| compound | system | theory | ground-state Bader charge of C [e] | final-state partial charge on C from Bader analysis, including the charge of the core hole [e] | change in adsorbate Bader electron population from the ground state to the core-hole state (overestimates electron transfer) | range of initial-state C 1s core-level shifts among like atoms (max − min) [eV] |
|---|---|---|---|---|---|---|
| α-cristobalite SiO2(101) with 4.9 single silanols per nm² | C atom (in a molecule with no bond to the surface; bonded to H, 2 C and Hf; one of 5 alike) of intact adsorbed HfCp(NMe2)3, coverage 0.61 per nm² | r2SCAN on r2SCAN+rVV10 geometries | -0.14 | -1.30 | 0.06 | 0.17 |